Simulation summary

Calculations on orthorhombic intermetallic Nb₁₆CuPt (#65) with HSE06 hybrid DFT (remark: doubtful: it includes the strain energy of another functional's geometry) yield a mixing energy relative to Nb₈Pt and Nb₈Cu in the Fmmm structure of 2.094 meV atom⁻¹.